optB88-vdW run on hcp gold (space group P63/mmc, no. 194), under biaxial strain of -0.5% in the (11-20) plane finished: lowest zone-center optical phonon frequency (negative if imaginary) = 37.46 cm-1